First-principles data

The (11-20) surface plane of Au5In2Sb2 (#164) (thickness t = 6.1 Å) was studied in PBEsol (remark: doubtful: the cell's symmetry or starting geometry may have kept it from a lower structure), where its surface energy σ equals 0.7 J m-2.
The (100) surface plane of La2TaN3O (#71) (thickness t = 4.0 Å) was studied in MACE-MPA-0 (machine-learned potential), where its surface energy σ equals 0.9 J m-2.
The (100) surface of Ba2TiSe4 (I4/mmm) (12.3 Å film) was studied in PET-OMat-S (machine-learned potential), where its surface energy σ equals 0.3 J m-2.
The (110) surface plane of Y3Au4Ga2 (#12) (thickness t = 8.2 Å) was studied in HSE06 (remark: doubtful: it includes the strain energy of another functional's geometry), where its surface energy σ equals 1.4 J m-2.
Within r2SCAN, the (010) surface plane of In3Al2NP4 (#8) (thickness t = 5.9 Å) is found to have a surface energy σ of 0.9 J m-2.
Within vdW-DF3-opt2, the (100) surface plane of ordered Hf0.5Zr2.5C2 (#12) (thickness t = 20.8 Å) (remark: doubtful: it includes the strain energy of another functional's geometry) is found to have a surface energy σ of 1.7 J m-2.
Within SCAN+rVV10, the (110) surface plane of ordered In0.5Ga0.5Sb (#26) (thickness t = 11.6 Å) (remark: doubtful: it includes the strain energy of another functional's geometry) is found to have a surface energy σ of 0.5 J m-2.
The (010) surface plane of manganese orthogermanate (#55) (thickness t = 13.9 Å) was studied in rigid-ion Morse (force field) (remark: not the ground state), where its surface energy σ equals 1.6 J m-2.
The (11-20) surface plane of InAl4N2P3 (#160) (thickness t = 3.6 Å) was studied in r2SCAN+rVV10, where its surface energy σ equals 0.7 J m-2.
The (100) surface plane of Pb3S2Se (#71) (thickness t = 6.3 Å) was studied in r2SCAN, where its surface energy σ equals 0.6 J m-2.
The (010) surface plane of Hf3Pd2NiGaAl2 (#38) (thickness t = 12.2 Å) was studied in r2SCAN, where its surface energy σ equals 2.1 J m-2.
The (101) surface plane of Pt4NiAg (#123) (thickness t = 10.7 Å) was studied in MACE-MPA-0 (machine-learned potential), where its surface energy σ equals 1.7 J m-2.
Within PBEsol, the (11-20) surface plane of MoAlN2 (#156) (thickness t = 9.0 Å) is found to have a surface energy σ of 1.3 J m-2.
The (110) surface of TiTa4Mo5 (P4/mmm) (9.0 Å film) was studied in PBEsol, where its surface energy σ equals 2.8 J m-2.
Within SevenNet-0 (machine-learned potential), the (11-20) surface plane of Pt2NiCuAl6 (#156) (thickness t = 6.2 Å) is found to have a surface energy σ of 1.1 J m-2.
Within r2SCAN+rVV10, the (10-10) surface plane of LaPdPb (#189) (thickness t = 20.1 Å) is found to have a surface energy σ of 1.2 J m-2.